First-principles data

Crystal & Symmetry & System & Method & Calculated band gap [eV] \\
\hline
trigonal Ga4N2PAs & P3m1 & - & DFT-HSE06 & 0.00 \\
tetragonal RhZr2Mg & P4mm & under uniaxial strain of +1% in the [110] direction & DFT-HSE06 & 0.00 \\